Within MACE-MPA-0 (machine-learned potential), ordered Mg0.5Cd0.5O (#59) is found to have a Hill shear modulus of 62.42 GPa, a Young's modulus (Voigt–Reuss–Hill average) of 161.8 GPa, a VRH Poisson's ratio of 0.296, an aggregate compressional wave velocity VP of 6.001 km s⁻¹, a S-wave velocity of the polycrystalline material of 3.228 km s⁻¹ and an elastic Debye temperature θD of 472.8 K.